{"compound": "the reaction Si3H8* + Cl* → SiH3SiH2SiH2* + HCl* on Si-terminated NbSi2(10-12) precovered with 9.1 Cl per nm²", "system": "1.53 nm² cell", "method": "r2SCAN+rVV10//rev-vdW-DF2", "remark": "not checked against measurements; the surface itself rearranges; an adsorbed state may be short-lived; it may split as it lands; the layer rearranges into a higher form than its reference, and a lower one may exist; the layer rearranges into a lower form than its reference; the layer has a lower arrangement that the search missed; the search may have missed a lower arrangement of the layer; may include a further rebuilding of the surface", "reaction energy (each species adsorbed separately) [eV]": 0.56}
{"compound": "wurtzite AlN", "space_group": "P63mc", "system": "Zr on Al's site next to a vacancy of Al, charge +1, spin 3/2, about Cs symmetry, nucleus: Al with 4 N at 1.85 to 1.89 Å, 3.83 Å from the atom with the most spin, mean of 2 alike", "method": "HSE06", "remark": "the ground state is unsure; the isotropic part lacks core polarization", "isotropic ²⁷Al hyperfine coupling a [MHz]": -8.68, "axial ²⁷Al hyperfine coupling b (A∥ = a + 2b) [MHz]": 0.51}
{"compound": "Rh", "space_group": "Fm-3m, #225", "system": "decohesion at a (111) layer of interstitial oxygen atoms, 4.0 O per nm² or 1 per 4 primitive cells of the plane, neutral cell, cut between atomic planes 2.19 Å apart, with O on the relaxed surface after cleaving", "method": "r2SCAN", "remark": "r2SCAN probably overstates the clean faces' magnetism", "Bader charge of O [e]": -0.79, "shortest O-Rh distance [Å]": 1.986, "height of O above the outermost host atom [Å]": 1.19}
{"compound": "bare Au(111)", "system": "ordered monolayer of the amine C10H6F17N (R-NH2 → RNH2*, R = 1H,1H,2H,2H-perfluorodecyl), 3.43 molecules per nm², 1 per cell", "method": "optB88-vdW on rev-vdW-DF2 geometries", "remark": "this kind of calculation missed its lab check; such changes were mostly too negative; noisy by about 0.05 eV; without the herringbone reconstruction", "change in work function on coating [eV]": -0.96}
{"compound": "non-crystalline In–Ga–Zn oxide with [In]:[Ga]:[Zn] = 1:1:4", "system": "O atom (bonded to 1 Ga and 3 Zn; 2.89 Å from the defect) at interstitial H (charge -1; as a hydroxyl; nearest metals Zn at 2.5 Å, Zn at 2.7 Å, Zn at 2.8 Å, Zn at 2.8 Å and Ga at 3.0 Å)", "method": "r2SCAN", "remark": "such values missed their lab check; a learned potential made the glass; metals trap two of the electrons, and in HSE06 such forms are almost never as stable as charge +1", "quadrupole coupling C_Q of ¹⁷O [MHz]": -2.35, "field-gradient asymmetry η": 0.89}
{"compound": "alpha-BeO", "system": "complex of oxygen-site chlorine and a vacant oxygen site, in the lowest form on its migration path", "method": "HSE06", "remark": "the pair may not be bound; a rival form or path lies close; not checked against measurements", "lowest principal value of the elastic dipole (positive if it expands the crystal) (charge +3, Fermi level at the valence band top) [eV]": 20.7, "middle principal value of the elastic dipole (positive if it expands the crystal) (charge +3, Fermi level at the valence band top) [eV]": 21.1, "highest principal value of the elastic dipole (positive if it expands the crystal) (charge +3, Fermi level at the valence band top) [eV]": 35.7}
{"compound": "single Si adatom on α-quartz SiO2(0001) with 9.7 geminal silanols per nm²", "method": "transition-state theory on HSE06//r2SCAN+rVV10 with r2SCAN+rVV10's prefactor", "remark": "the same calculation in r2SCAN+rVV10 missed its lab check on barriers; the adatom is only metastable, as it can react with the surface", "rate per path of hopping in the easiest direction (25 °C) [s⁻¹]": 11000, "rate per path of hopping in the easiest direction (100 °C) [s⁻¹]": 830000, "rate per path of hopping in the easiest direction (250 °C) [s⁻¹]": 1.1e+08, "rate per path of hopping in the easiest direction (400 °C) [s⁻¹]": 1.7e+09}
{"compound": "In-Zn-O in the amorphous phase (In:Zn at. ratio 1:2)", "system": "O atom (bonded to 4 Zn; 3.34 Å from the defect) at an O vacancy with one H 4.2 Å away (charge -1; as H on metal; the missing O was bonded to 2 In and 2 Zn; the metals nearest to the vacant site are In at 1.6 Å, Zn at 2.0 Å, Zn at 2.5 Å, In at 3.1 Å and Zn at 3.3 Å)", "method": "r2SCAN", "remark": "such values missed their lab check; a learned potential made the glass; it may ionize in a larger cell; metals trap two of the electrons, and in HSE06 such forms are almost never as stable as charge +1", "quadrupole coupling C_Q of ¹⁷O [MHz]": -3.58, "field-gradient asymmetry η": 0.86}
{"compound": "tetragonal SrTiO3", "system": "titanium-site palladium, charge -1, spin 1/2, about C1 symmetry, nucleus: Ti with 6 O at 1.80 to 2.06 Å, 3.91 Å from the atom with the most spin", "method": "DD-PBE0 on HSE06 geometries", "remark": "hardly checked against measurements for such a metal; some of the distortion may be the host's own", "isotropic ⁴⁷Ti hyperfine coupling a [MHz]": -9.93, "axial ⁴⁷Ti hyperfine coupling b (A∥ = a + 2b) [MHz]": -1.62}
{"compound": "BN", "space_group": "F-43m", "system": "C on B's site, net spin 1 μB at charge 0 and 0 μB at charge -1", "method": "r2SCAN", "remark": "one charge is never the lowest (negative U); from an extrapolated curve; such barriers missed their lab check, and real ones can be far lower", "classical capture barrier from the configuration-coordinate curves (hole capture at charge -1) [eV]": 0.76}
{"compound": "polar Pca2₁ Hf0.5Zr0.5O2 with cation-site fractions of 3.12% Al and 3.12% P", "system": "stress-free, one quasi-random Hf15Zr15AlPO64 cell, uniform polarization reversal with oxygen crossing the cation planes, through Pbcm", "method": "LDA", "remark": "the same calculation in r2SCAN+rVV10 missed its lab check; real films switch at far lower fields", "intrinsic coercive field from the path's steepest slope (forward) [MV/cm]": 22.5, "intrinsic coercive field from the path's steepest slope (backward) [MV/cm]": 25.5}
{"compound": "isolated Sn adatom on H-terminated Si(100)-(2×1) (one H per dimer atom)", "method": "transition-state theory on r2SCAN+rVV10", "remark": "this method missed its lab check on barriers; the search for paths was incomplete; a lower route may have been missed; assumes that the spin changes freely along the path; the prefactor is assumed, and may be tenfold off", "rate per path of hopping in the easiest direction (25 °C) [s⁻¹]": 1.2e-14, "rate per path of hopping in the easiest direction (100 °C) [s⁻¹]": 3.4e-09, "rate per path of hopping in the easiest direction (250 °C) [s⁻¹]": 0.0064, "rate per path of hopping in the easiest direction (400 °C) [s⁻¹]": 20}